Calculated properties

We ran r2SCAN on ZnO (space group P63mc, No. 186) (wurtzite, (0001)[2-1-10] shear, all other stress components relaxed) and found that its interatomic distance of the most elongated Zn-O neighbor pair at 0% applied shear strain is 1.973 Å, its interatomic distance of the most elongated Zn-O neighbor pair at 1.4% applied shear strain is 1.974 Å, its interatomic distance of the most elongated Zn-O neighbor pair at 3.5% applied shear strain is 1.974 Å, its interatomic distance of the most elongated Zn-O neighbor pair at 7% applied shear strain is 1.975 Å, its interatomic distance of the most elongated Zn-O neighbor pair at 10.5% applied shear strain is 1.977 Å and its interatomic distance of the most elongated Zn-O neighbor pair at 14% applied shear strain is 1.980 Å.